Computed values

crystal	space group	case	method	remark	result
YAl3N4	Cm	Bi substituting for Al, an ordered alloy, on the 2a site with 4 N neighbours at a mean 1.96 Å, in the growth that favours it most, with chemical potentials relative to the elements of 0 eV for Bi and -2.23 eV for Al	r²SCAN with HSE06 band edges	a lower state may be missing; the host itself is unstable; the chemical potentials are unsure; an unsure finite-size correction; not checked against measurements	formation energy at the VBM for charge state -4 15.88 eV
elementary step Ti(CH$_3$)Cl$_3$* + H* → Ti(CH$_3$)Cl$_2$* + HCl* on Si/Ti-terminated Ti$_5$Si$_3$(0001)	-	-	harmonic transition-state theory on RPBE//rev-vdW-DF2	the program warned about an electronic state; probably too high; no saddle, and the path may rise further	log10(k$_f$/s⁻¹) at 200 °C, per site at unit coverages -23.9; log10(k$_f$/s⁻¹) at 300 °C, per site at unit coverages -17.4; log10(k$_f$/s⁻¹) at 400 °C, per site at unit coverages -12.8; log10 k$_b$ (s⁻¹ per site, unit coverages) at 300 °C -4.4